Simulation summary

the fragmentation of an adsorbed star-shaped C4 cluster into adsorbed CCC and a carbon adatom on molybdenum (110) (star-C4: three bare carbon atoms around a fourth) was studied in rev-vdW-DF2, where its C-C distance in the transition state (breaking bond) equals 1.91 Å, its magnitude of the transition state's imaginary frequency (rigid slab) equals 406 cm-1, its net Bader charge on the adsorbate in the transition state equals -2.61 e and its zero-point correction to the forward barrier equals -0.04 eV.
Within rev-vdW-DF2, the dissociation step *CHCHCC → *C2H2 + *C2 on the (110) facet of RhAl terminated by both Al and Rh is found to have a C-C distance in the transition state (breaking bond) of 1.95 Å, a magnitude of the transition state's imaginary frequency (rigid slab) of 326 cm-1, a net Bader charge on the adsorbate in the transition state of -2.37 e and a zero-point correction to the forward barrier of -0.07 eV.
CH3CH(ads) → CH3(ads) + CH(ads) on Rh(211) was studied in rev-vdW-DF2, where its C-C distance in the transition state (breaking bond) equals 1.93 Å, its magnitude of the transition state's imaginary frequency (rigid slab) equals 401 cm-1, its net Bader charge on the adsorbate in the transition state equals -0.27 e and its zero-point correction to the forward barrier equals -0.09 eV.
the dissociation step *CCHCHCHCC → *CCHCHCHC + *C on the (111) facet of Ir was studied in rev-vdW-DF2, where its C-C distance in the transition state (breaking bond) equals 1.92 Å, its magnitude of the transition state's imaginary frequency (rigid slab) equals 380 cm-1, its net Bader charge on the adsorbate in the transition state equals -0.84 e and its zero-point correction to the forward barrier equals -0.08 eV.
Within rev-vdW-DF2, the surface reaction C2H5_ads → CH3_ads + CH2_ads on tetragonal MoSi2(112), Si termination is found to have a C-C distance in the transition state (breaking bond) of 2.12 Å, a magnitude of the transition state's imaginary frequency (rigid slab) of 465 cm-1, a net Bader charge on the adsorbate in the transition state of -0.74 e and a zero-point correction to the forward barrier of -0.10 eV.
Within rev-vdW-DF2, cyclo[C(CC)CCC(CH3)(O)CHCH]_ad → CH3C(O)CHCHC(CC)CC_ad on the (10-11) surface of Ru is found to have a C-C distance in the transition state (breaking bond) of 2.05 Å, a magnitude of the transition state's imaginary frequency (rigid slab) of 267 cm-1, a net Bader charge on the adsorbate in the transition state of -1.90 e and a zero-point correction to the forward barrier of -0.04 eV.
CHCC* dissociation to CH* and C2* on the Si-terminated CoSi2(111) surface at a precoverage of 8.1 O nm⁻² (1.12 nm² cell) was studied in rev-vdW-DF2 (remark: the layer has a lower arrangement that the search missed; the barrier may be too high, as the path starts above the reactants' lowest state; the surface itself rearranges; counts from the reactant's rearranged layer; the top may be too high, as its layer is in a higher form than the reactant's; the search may have missed a lower arrangement of the layer; may include a further rebuilding of the surface), where its C-C distance in the transition state (breaking bond) equals 2.07 Å, its magnitude of the transition state's imaginary frequency (rigid slab) equals 303 cm-1, its net Bader charge on the adsorbate in the transition state equals -2.67 e and its zero-point correction to the forward barrier equals -0.05 eV.
Within rev-vdW-DF2, CHCHCHCC(ads) → CHCHCC(ads) + CH(ads) on Cu(111) is found to have a C-C distance in the transition state (breaking bond) of 2.25 Å, a magnitude of the transition state's imaginary frequency (rigid slab) of 169 cm-1, a net Bader charge on the adsorbate in the transition state of -1.17 e and a zero-point correction to the forward barrier of -0.07 eV.
the reaction chain-C6* → 2 CCC* on Al-terminated θ-CuAl2(001) (chain-C6: a chain of bare carbon atoms) was studied in rev-vdW-DF2 (remark: a much lower path may exist), where its C-C distance in the transition state (breaking bond) equals 2.08 Å, its magnitude of the transition state's imaginary frequency (rigid slab) equals 414 cm-1, its net Bader charge on the adsorbate in the transition state equals -5.37 e and its zero-point correction to the forward barrier equals -0.05 eV.
the reaction cyclo[CCHCHCHCH]* → CHCHCHCHC* on Al/Ir-terminated IrAl(110) was studied in rev-vdW-DF2, where its C-C distance in the transition state (breaking bond) equals 2.18 Å, its magnitude of the transition state's imaginary frequency (rigid slab) equals 178 cm-1, its net Bader charge on the adsorbate in the transition state equals -1.08 e and its zero-point correction to the forward barrier equals -0.06 eV.
Within rev-vdW-DF2, the dissociation step CH3C(ad) → CH3(ad) + C(ad) on a C54-TiSi2(131) slab terminated by Si and Ti atoms (lattice constants a < b < c) (remark: the surface itself rearranges) is found to have a C-C distance in the transition state (breaking bond) of 2.23 Å, a magnitude of the transition state's imaginary frequency (rigid slab) of 375 cm-1, a net Bader charge on the adsorbate in the transition state of -2.15 e and a zero-point correction to the forward barrier of -0.10 eV.
Within rev-vdW-DF2, the reaction C2H6* → 2 CH3* on Si/Ti-terminated Ti5Si3(0001) (remark: the program warned about an electronic state) is found to have a C-C distance in the transition state (breaking bond) of 2.29 Å, a magnitude of the transition state's imaginary frequency (rigid slab) of 646 cm-1 and a zero-point correction to the forward barrier of -0.18 eV.
Within rev-vdW-DF2, CHCN(ads) → CH(ads) + CN(ads) on Ni(111) is found to have a C-C distance in the transition state (breaking bond) of 1.86 Å, a magnitude of the transition state's imaginary frequency (rigid slab) of 492 cm-1, a net Bader charge on the adsorbate in the transition state of -0.91 e and a zero-point correction to the forward barrier of -0.05 eV.